Computed values

At the r2SCAN+rVV10//rev-vdW-DF2 level, C2H6(ads) on Cu(111) (remark: the same calculation in rev-vdW-DF2 missed its lab check) shows an adsorption energy (negative values indicate binding) of -0.28 eV and a formation energy w.r.t. CH4(g) + H2(g) of 0.53 eV.

At the harmonic transition-state theory on optB88-vdW//rev-vdW-DF2 level, the surface step CH3C(CH)OH(ads) → CH3C(C)OH(ads) + H(ads) on CsCl-structured RuSi(110) with mixed Ru/Si termination (remark: the same calculation in rev-vdW-DF2 missed its lab check on barriers) shows a log10 k_f(200 °C) in s⁻¹ of 11.3, a log10 k_f(300 °C) in s⁻¹ of 11.6, a log10 k_f(400 °C) in s⁻¹ of 11.8 and a log10 of the reverse rate coefficient in s⁻¹ per surface site at 300 °C, for unit coverages of the reacting species of 9.1.

At the HSE06 on r2SCAN+rVV10 geometries level, the 180° domain wall on (10-10) in R3c LiNbO3 (the X wall, at +3% biaxial strain across the polar axis) (remark: not checked against measurements; the cell's two walls differ) shows a wall energy of 199.9 mJ/m² and a domain-wall migration barrier per unit area of 22.4 mJ/m².

According to LAK + Landauer transport, the bcc molybdenum (11-1)/(-1-15) grain boundary (Σ3, asymmetric tilt about [1-10]) (remark: the same calculation in r2SCAN missed its lab check) has an ASR (area-specific resistance) of 0.777 fΩ m², an average reflection probability R for electrons incident from the (11-1) grain of 47.1 %, an average reflection probability R for electrons incident from the (-1-15) grain of 48.4 % and a Landauer conductance per unit area of 0.6142 ×10¹⁵ S/m².